AlF₃He (Pm3̄m, cubic); r²SCAN; electronic permittivity by r2SCAN: 1.91
LiNbN<sub>2</sub> (#62); r2SCAN+rVV10; density: 4.54 g/cm³; energy above competing phases: 8 meV/atom; cohesive energy: 5.67 eV/atom
BaAg<sub>2</sub>S<sub>2</sub> (#139); HSE06; magnetic moment: 0.00 μB/atom
KAgO<sub>2</sub> (#47); r2SCAN+rVV10; shear modulus: 26 GPa; Young's modulus: 68 GPa
Li<sub>2</sub>MgBi (#216); r²SCAN; computed band gap: 0.00 eV
IrTeI (P42/mmc); rev-vdW-DF2; density: 8.51 g/cm³; energy above competing phases: 82 meV/atom; states at Fermi level: 0.19 per eV per atom
LuTaOs<sub>2</sub> (#225), spin-restricted; r²SCAN; formation energy: -0.43 eV/atom
Mn<sub>4</sub>Co<sub>2</sub>NiPd (#123); r²SCAN; formation energy: -0.23 eV/atom
NaIrAsO6 (P312); r²SCAN; density: 5.81 g/cm³; energy above competing phases: 56 meV/atom; cohesive energy: 4.29 eV/atom
RbPbLuF<sub>6</sub> (#2), spin-restricted; PBE; formation energy: -3.18 eV/atom
Na<sub>5</sub>Mo<sub>3</sub>S<sub>8</sub> (#160); r²SCAN; volume: 18.1 Å³/atom
MgMnTe<sub>2</sub> (#58); r2SCAN+rVV10; volume: 25.2 Å³/atom
KSiBO4 (P-6); HSE06; computed band gap: 6.96 eV
AgCo<sub>3</sub>CrSe<sub>5</sub> (#8); r²SCAN; volume: 22.1 Å³/atom
La<sub>2</sub>HfN<sub>2</sub>Te<sub>2</sub> (#139); HSE06; computed band gap: 1.23 eV
Tl<sub>3</sub>HgBr<sub>5</sub> (#140); r2SCAN+rVV10; volume: 31.6 Å³/atom